DFT results

Ga dangling bond with three N back-bonds and added NH2 near the SiO2 interface on the polar faces of Al0.25Ga0.75N, in Al0.25Ga0.75N, 0.6 Å from the metal-polar Al0.25Ga0.75N(0001)/SiO2 interface (no. 1) by HISS (remark: one site in one model; the site was built around H, so may be tight; a lower structure may be missing; the passivant also bonds to other atoms; its depth differs with its charge; not checked against measurements) -> binding energy (positive if bound) relative to a free NH2 radical (charge 0 before and after) 4.07 eV, binding energy (positive if bound) relative to a free NH2 radical (Fermi level at the VBM of Al0.25Ga0.75N) 2.49 eV, binding energy (positive if bound) relative to a free NH2 radical (Fermi level at mid-gap of Al0.25Ga0.75N) 2.80 eV, binding energy (positive if bound) relative to a free NH2 radical (Fermi level at the CBM of Al0.25Ga0.75N) 3.72 eV
pristine (0001) facet of α-phase Al2O3, surface Al atom (bonded to 3 O, and to Cl of the adsorbate; 0.4 Å above the adsorbate-free surface's top heavy atom; Al-O 1.71 to 1.81 Å, Al-adsorbate Cl 2.23 Å) beside intact adsorbed SnCl4, surface coverage 0.73 nm⁻² by HSE06 ΔSCF on r²SCAN+rVV10 geometries (remark: its lab check passed, but had no case like this; partly dissociated, with a bond stretched by over 18%; its calibration, in a metal, may not carry over; at best metastable, as a reacted form is lower) -> core-level Al 2p3/2 binding energy (from the vacuum level of the adsorbate-free surface, calibrated to one measured line) 78.78 eV
H-terminated Ge(110) (one H per top Ge atom) with 2.2 H per nm² replaced by Cl, 1.36 nm² supercell by r²SCAN+rVV10 -> number of broken back bonds in the cell 0
Mo(PhEt)2 adsorbed on Mo(110) precovered with 4.6 H per nm², 1.75 nm² cell, PhEt: ethylbenzene by RPBE//rev-vdW-DF2 (remark: the same calculation in rev-vdW-DF2 missed its lab check on clean surfaces) -> adsorption energy (negative if bound) 0.33 eV, change in adsorption energy from the clean surface (positive if weaker) 0.11 eV